Compound; Case; Method; Remark; Adsorption energy (negative if bound) [eV]
HCOOH adsorbed on bare GaN(10-10); coverage 1.01 per nm², intact; RPBE-D3//r²SCAN+rVV10; "not checked against measurements; at best metastable, as a reacted form is lower in r2SCAN+rVV10"; -1.34
Mo(C6H6)2* on NH-precovered Mo(321), 10.8 NH nm⁻²; 1.67 nm² surface supercell; RPBE//rev-vdW-DF2; "the same calculation in rev-vdW-DF2 missed its lab check on clean surfaces; an adsorbed state may be short-lived; it may split as it lands"; 0.35